Computed values

| Crystal | Space group | System | Functional | Remark | Result |
|---|---|---|---|---|---|
| AsGa2N | P-4m2, tetragonal | - | optPBE-vdW | - | lowest zone-center optical phonon frequency (negative if imaginary) 61.28 cm^-1 |
| Sn2SiC | P3m1 | -1% uniaxial strain along [0001] | PBEsol | - | calculated Eg 0.0 eV |
| Br2ClRb3 | P-3m1, trigonal | - | WC | - | harmonic mean of the directional hole effective masses 1.753 mₑ |
| ScCoIr2B2 | Cccm | - | r2SCAN | - | DOS within ~0.4 eV of EF 0.400 states/eV per atom |
| GeTe2Zn | P3m1, trigonal | - | HSE06 | - | calculated Eg 1.5 eV |
| O3PdSr | C2/m, monoclinic | - | HSE06 | - | calculated Eg 3.1 eV |
| HfO8SiTi2 | Cmm2, orthorhombic | - | LDA | doubtful: it includes the strain energy of another functional's geometry | enthalpy of formation -3.4 eV/atom |
| HgMgS3Zn | Imm2, orthorhombic | - | r2SCAN | without LO-TO splitting | top zone-centre optical mode 365 cm^-1 |
| Ge3Si4Sn | Cm, monoclinic | - | HSE06 | doubtful | calculated smallest direct gap 0.833 eV |
| Mg2Zn2STe3 | Pmm2 | - | HSEsol | - | calculated smallest direct gap 2.004 eV |
| In2Mg | I4/mcm, tetragonal | - | PBEsol | - | enthalpy of formation 0.0 eV/atom |
| rock salt scandium(III) nitride | - | ε_biax = -1.5% in the (110) plane | PBEsol | - | DOS within ~0.2 eV of EF 0.033 states/eV per atom; E_strain 7.929 meV per atom; direction-averaged in-plane stress σip (positive for tension) -7.756 GPa |
| merenskyite (palladium ditelluride) | - | uniaxially strained by +1% along [11-20] | rev-vdW-DF2 | - | DOS within ~0.2 eV of EF 0.512 states/eV per atom; ⟨vF⟩ 6.244 10⁵ m/s; E_strain 0.607 meV per atom; stress along the uniaxial loading direction (positive for tension) 0.752 GPa |
| Ca2H6Mg | P-3m1, trigonal | - | LDA | doubtful | effective mass of electrons 0.47 mₑ |
| Ca2Ga3Ru | R-3m, rhombohedral | - | PET-OMat-S (machine-learned potential) | - | lowest zone-center optical phonon frequency (negative if imaginary) 101.7 cm^-1 |
| Al8HfY3 | P3m1, trigonal | - | MACE-MPA-0 (machine-learned potential) | - | lowest zone-center optical phonon frequency (negative if imaginary) 82.41 cm^-1 |